Simulation summary

## MnCo2Ni2 (C2/m)
MEAM (force field) results
remark: doubtful: the cell and its end members may not have kept one structure
E_mix (ref. MnNi4 and MnCo4, both I4/m): -6.339 meV/atom